DFT results

Task: estimate the r²SCAN result for As1 Cd1 La1 O1 in P4/nmm.
Answer: calculated smallest direct gap 1.592 eV

Task: estimate the PBEsol result for Os1 V2 in P-3m1.
Answer: formation energy -0.4 eV per atom

Q: What does LDA give for Ta1 V2 W3 in Amm2?
A: The volume is 15 Å³ per atom.

Q: What does PET-OMAD-S (machine-learned potential) give for As4 Ga4 In1 Sb1 in Cm?
A: The bulk modulus is 57 GPa.

Q: What does HSE06 give for Al2 In1 N1 P2 in I-4m2 (-4.5% uniaxial strain along [001])?
A: The calculated band gap is 1.5 eV.

Task: estimate the r²SCAN result for Cd1 Cu2 Ge1 S3 Se1 in Cm.
Answer: volume 21 Å³ per atom

Task: estimate the HSE06 result for BaPb2SnTe4 in P2/m.
Answer: volume 36 Å³ per atom

Task: estimate the r²SCAN result for Al1 F6 Ir1 in R-3.
Answer: volume 11 Å³ per atom